Simulation summary

| crystal | space group | system | method | remark | log10 of the bromine solubility (atoms per host atom) at 100 °C | log10 of the bromine solubility (atoms per host atom) at 400 °C | log10 of the bromine solubility (atoms per host atom) at 800 °C |
|---|---|---|---|---|---|---|---|
| tantalum(IV) carbide | Fm3̄m | interstitial bromine atom, kick-out configuration with Br on the C site, in equilibrium with 1 bar HBr and 1 bar H₂, provided no compound precipitates | RPBE on rescaled r2SCAN geometries | not checked against measurements; the small cell strains the interstitial, raising its energy | -155.5 | -88.4 | -57.1 |